## monoclinic Ta$_{3}$VO$_{10}$ in #6, O-site N (site 6 of 10), N doping level: 10%
PBE0 results
computed energy gap between occupied and unoccupied states: 0.000 eV
total spin moment per cell: 1 Bohr magnetons
maximum local spin moment: 0.663 Bohr magnetons

## trigonal WMoSeTe$_{3}$ in #156, neutral Mo antisite on the Te site (site 1 of 3), supercell of 24 atoms
rev-vdW-DF2 results
computed energy gap between occupied and unoccupied states: 0.000 eV

## monoclinic SnSSe in #12, Sn-site Nb (next to 2 S and 4 Se), Nb doping level: 12.5%
PBE+D3(BJ) results
remark: doubtful: the moment doesn't fit the electron count, so bands are partly filled on this k-mesh
computed energy gap between occupied and unoccupied states: 0.000 eV

## trigonal Ge$_{4}$S$_{7}$Se in #156, S-site P (site 2 of 7), P doping level: 14.3%
PBE+D3(BJ) results
computed energy gap between occupied and unoccupied states: 0.000 eV

## ScCuSTe in Pmm2, Zr substituting for Sc, 1 in 8
DFT (PBEsol) results
remark: doubtful: the moment doesn't fit the electron count, so bands are partly filled on this k-mesh
computed energy gap between occupied and unoccupied states: 0.000 eV

## monoclinic Mg$_{2}$C$_{2}$O$_{3}$Se$_{3}$ in #5, O-site F (3-fold site), 1 out of 9
HSE06@PBE results
computed energy gap between occupied and unoccupied states: 1.964 eV
total spin moment per cell: 1 Bohr magnetons
maximum local spin moment: 0.267 Bohr magnetons

## tetragonal Si$_{8}$C$_{5}$Ge$_{3}$ in #81, C-site N (site 4 of 4), 1 out of 10
TPSS results
computed energy gap between occupied and unoccupied states: 0.000 eV

## orthorhombic stannic oxide in #61, neutral Sn monovacancy, supercell of 48 atoms
HSE06+D3(BJ)-ATM results
computed energy gap between occupied and unoccupied states: 0.757 eV
total spin moment per cell: 4 Bohr magnetons
maximum local spin moment: 0.753 Bohr magnetons